Calculated properties

Crystal	Symmetry	System	Method	⁶⁹Ga quadrupolar coupling constant CQ [MHz]	Quadrupolar asymmetry parameter ηQ	Voronoi spin population of the atom [electrons]	Local s-channel spin population (PAW-sphere projection) [electrons]	PAW-sphere p spin population of the atom [electrons]	Atomic d spin population ρd (PAW sphere) [electrons]
wurtzite GaN	P63mc	Ag on Ga's site, charge +1, spin 3/2, about C3v symmetry, nucleus: Ga with 4 N at 1.93 to 1.96 Å, 3.24 Å from the atom with the most spin, mean of 3 alike	HSE06	11.9	0.39	-0.001	-0.004	-0.005	0.008